* LiNa5SbAs [R3m, #160]: DFT-HSE06 density ρ 2.540 g/cm3, average nearest-neighbor distance ⟨dNN⟩ 2.858 Å, a-axis lattice constant 5.179 Å, unit-cell parameter c 26.90 Å, mean first-shell distance ⟨R⟩ for the Na site 3.396 Å